{"formula": "AlEt3 adsorbed on hydroxylated monoclinic HfO2(001), with 7.6 bridging OH per nm²", "case": "adsorbed as the whole molecule, 0.95 per square nanometre", "xc": "r²SCAN+rVV10", "shortest bond from adsorbate Al to surface O [Å]": 1.88, "largest change in Al-C bond length on adsorption [Å]": 0.050}
{"formula": "TaN", "sg": "P-62m", "case": "Ge diffusing by the vacancy mechanism, substitutional on the Ta site, paired with V_Ta", "xc": "PBEsol on r²SCAN geometries", "remark": "the same calculation in r2SCAN missed its lab check; may not be converged with the cell's size; a structure wasn't relaxed in its final electronic state", "activation energy of diffusion at a fixed vacancy concentration [eV]": 4.53}